Computed values

[r2SCAN+rVV10] ScO(OH) (Cmc21): volume = 10.5 Å³/atom
[r²SCAN] Ba2 Bi1 O5 Sc1 (Ima2): volume = 17.1 Å³/atom